When a neutral native Ge interstitial (Ge_i) in ordered Ge0.625Si0.375 (space group Cm) (32-atom cell, Si-rich) is calculated with PET-MAD-S 1.6 (machine-learned potential), the E_f is 3.91 eV.

We ran DFT-PBEsol on ordered Cd0.5Hg0.5S (space group Cm) (under -2.4% of biaxial strain in the (10-10) plane) and found that its a is 7.389 angstrom, its unit cell dimension b is 4.050 angstrom and its length of lattice vector c is 6.588 angstrom.

When a neutral Sn-on-Pt antisite defect (Sn_Pt) in Pt2Sn3 (space group P63/mmc) (30-atom cell, Pt-rich) is calculated with DFT-PBEsol, the E_f is 2.88 eV.

When W4Ni (space group Fmmm) is calculated with DFT-PBEsol, the a is 3.201 angstrom, the unit cell dimension b is 4.324 angstrom, the length of lattice vector c is 21.24 angstrom, the theoretical density is 17.94 g/cm3, the average distance from each atom to its closest neighbor is 2.590 angstrom and the mean separation ⟨d⟩ between tungsten and its 8 closest neighbors is 2.692 angstrom.

We ran optB88-vdW on PbSnCl4 (space group R-3m) and found that its mean atomic volume is 28.6 Å^3/atom.

We ran DFT (LDA) on a (010) slab of nisbite (NiSb2) (9.4 Å film) and found that its workfunction is 4.71 eV.

We ran DFT-r2SCAN on a (100) film of NbAsP (about 8 Å thick (on the ordered crystal's own axes)) and found that its density of electronic states g(E) within roughly 0.2 eV on either side of the Fermi level is 0.336 states/eV per atom.

We ran DFT-PBEsol on ordered Cd0.25Mg0.5Zn0.25O (space group Amm2) and found that its orientationally averaged electronic relative permittivity εr,∞ is 3.891 and its n∞ (orientational average) is 1.972.

We ran RPBE+D3 on a two-dimensional (2D) nanosheet of ordered Sn0.75Ge0.25SSe (remark: doubtful: the cell and its end members may not have kept one structure) and found that its mixing enthalpy ΔH_mix with respect to SnSSe and GeSSe in the same 2D structure is 12.82 meV/atom.

When NaCl-type BaS is calculated with PET-OMat-S (machine-learned potential), the G_VRH is 24.15 GPa, the modulus of elasticity (Hill average) is 60.67 GPa, the C11 is 89.73 GPa, the C12 is 17.39 GPa, the C44 is 18.32 GPa and the Poisson's ratio (Voigt–Reuss–Hill average) is 0.256.

We ran DFT-r2SCAN on In4GaAs2Bi3(100) (space group I-4m2) (6.9 Å film) and found that its surface energy per unit area is 0.40 J/m^2.

We ran DFT-r2SCAN on Fe2Co3Ni3 (space group P4mm) and found that its density of electronic states g(E) within roughly 0.4 eV on either side of the Fermi level is 0.653 states/eV per atom, its spin polarization near EF is -61.29 % and its largest local magnetic moment (spin contribution) is 2.977 Bohr magnetons.